Simulation summary

aniline adsorbed on hydroxylated α-Al2O3(1-102), with 4.1 terminal OH and 4.1 bridging OH per nm², coverage 0.82 per nm², intact | r2SCAN+rVV10 | closest bonding distance of adsorbate N to surface Al 2.03 angstrom | minimum H-bond length, adsorbate N-H···O (H···acceptor distance) 1.81 angstrom | maximum change in C–N bond length upon adsorption 0.043 angstrom | maximum change in N–H bond length upon adsorption 0.025 angstrom
Al-terminated Al3Ti(110) with 10.7 N per nm² preadsorbed plus a further adsorbed N atom, 1.4 nm² cell | rev-vdW-DF2 (remark: the surface itself rearranges) | shortest interfacial N–Al bond, adsorbate N to surface Al 1.93 angstrom | shortest interfacial N–Ti bond, adsorbate N to surface Ti 1.95 angstrom
N(CH3)2 on the Al-terminated (110) surface of Al3Ta precovered with 8.6 O/nm², 1.4 nm² cell | rev-vdW-DF2 (remark: the surface itself rearranges; the layer rearranges into a lower form than its reference; the search may have missed a lower arrangement of the layer) | shortest interfacial N–Al bond, adsorbate N to surface Al 1.97 angstrom | length of the longest C-H bond within the adsorbed species 1.10 angstrom | d_C–N of the adsorbed species 1.49 angstrom